When ordered Cd0.25Zn0.25Hg0.5S0.25Te0.75 (Amm2) is calculated with rSCAN (remark: doubtful: the gap is so narrow that the bands may be inverted), the orientationally averaged effective hole mass (harmonic average) is 0.069 mₑ. When ordered Si0.5Ge0.125Sn0.375 (P2) (+1.2% uniaxial strain along [001]) is calculated with HSE12s, the volume is 26 Å3/atom. When CrRh2 (Immm) (on the lattice of MoRh2) is calculated with PBEsol, the DOS within ~0.2 eV of EF is 1.423 states/eV per atom, the average vF is 3.002 10⁵ m/s, the spin polarization near the Fermi level is 2.96 % and the maximum atom-resolved spin moment is 0.267 Bohr magnetons. When MgCd4Se2Te3 (R3m) (at 4 GPa) is calculated with r2SCAN+rVV10, the calculated bandgap is 0.9 eV.